First-principles data

shorted MIM capacitor with a wurtzite AlN(0001) dielectric and W(110) electrodes, 8 cation layers thick, bcc W strained to match the film, abrupt interfaces, single domain by HSE06 band edges on the r²SCAN+rVV10 line-up (remark: this method missed its lab check) -> electron barrier (interface that the polarization points away from) 2.20 eV, electron barrier (interface that the polarization points toward) 3.05 eV, hole barrier (interface that the polarization points away from) 3.50 eV, hole barrier (interface that the polarization points toward) 2.64 eV